First-principles data

Calculations on the reaction N-H* + Ru(EtCp)2 → N-Ru(EtCp)* + EtCpH (Ru(EtCp)2 = bis(ethylcyclopentadienyl)ruthenium) at a full inhibitor layer of butanoic acid (bound by nPrCOOH + NH2* → C4H7O2* + NH3; 4.3 per nm²) on a-Si₃N₄ surface bearing 4.3 NH₂ groups and 4.3 NH groups per nm² (1.16 nm² cell, gas at 10 Pa) with transition-state theory on ωB97M-V//r²SCAN+rVV10 (remark: not checked against measurements; from a constrained structure, not a true saddle; its edge-sharing tetrahedra may be unusually reactive; one patch of a glass that a learned potential made; the slab has a lower form; with estimated vibrations) yield an Arrhenius activation energy E_a with the adsorbed state as initial state, T = 250 °C of 6.41 eV, a log10 of the first-order rate constant for reaction of the adsorbed species, in s⁻¹, at 250 °C of -48.8 and a log10 of the reactive sticking coefficient at 250 °C of -58.7. With transition-state theory on HSE06-D3(BJ)//r²SCAN+rVV10, we obtain for the reaction Ru(tmm)(CO)3 → Ru(tmm)(CO)2* + CO (Ru(tmm)(CO)3 = tricarbonyl(trimethylenemethane)ruthenium) at a full inhibitor layer of (tert-butyl)(dimethylamino)dimethylsilane (bound by SiMe2(tBu)(NMe2) + H* → SiC6H15* + C2H7N; 2.1 per nm²) on amorphous SiO₂ surface with an OH density of 4.1 nm⁻² (1.45 nm² cell, gas at 10 Pa) (remark: not checked against measurements; from a constrained structure, not a true saddle; one patch of a glass that a learned potential made; the slab has a lower form; with estimated vibrations) an Arrhenius activation energy E_a with the adsorbed state as initial state, T = 250 °C of 2.17 eV, a log10 of the first-order rate constant for reaction of the adsorbed species, in s⁻¹, at 250 °C of -9.0 and a log10 of the reactive sticking coefficient at 250 °C of -21.1. Calculations on the reaction Hf(NMe2)4 → C8H23HfN4* + H* (by C-H scission; Hf(NMe2)4 = tetrakis(dimethylamido)hafnium) at a full inhibitor layer of N,N-dimethylaniline (bound by PhNMe2 → C8H10N* + ½ H2; 1.9 per nm²), less one molecule per cell, on pristine Ru(0001) (1.57 nm² cell, gas at 10 Pa) with transition-state theory on optB88-vdW//r²SCAN+rVV10 (remark: not checked against measurements; with estimated vibrations) yield an Arrhenius activation energy E_a with the adsorbed state as initial state, T = 250 °C of 0.46 eV, a log10 of the first-order rate constant for reaction of the adsorbed species, in s⁻¹, at 250 °C of 8.7, a log10 of the reverse rate constant in s⁻¹ at 250 °C of 7.1 and a log10 of the reactive sticking coefficient at 250 °C of 0.0. With transition-state theory on HSE06-D3(BJ)//r²SCAN+rVV10, we obtain for the reaction [C4H9S]* + MoO2Cl2 → Cl* + [C4H9S]MoO2Cl at a full inhibitor layer of butanethiol (bound by BuSH + OH* → C4H9S* + H2O; 3.1 per nm²), less one molecule per cell, on amorphous Ta₂O₅ surface with an OH density of 4.7 nm⁻² (1.27 nm² cell, gas at 10 Pa) (remark: not checked against measurements; one patch of a glass that a learned potential made; the slab has a lower form; with estimated vibrations) an Arrhenius activation energy E_a with the adsorbed state as initial state, T = 400 °C of 0.49 eV, a log10 of the first-order rate constant for reaction of the adsorbed species, in s⁻¹, at 400 °C of 9.2, a log10 of the reverse rate constant in s⁻¹ at 400 °C of 8.9, an E_a for desorption of the gaseous product (Arrhenius, 400 °C) of 1.26 eV, a log10 of the desorption rate constant of the gaseous product in s⁻¹ at 400 °C of 10.1 and a log10 of the reactive sticking coefficient at 400 °C of -0.3.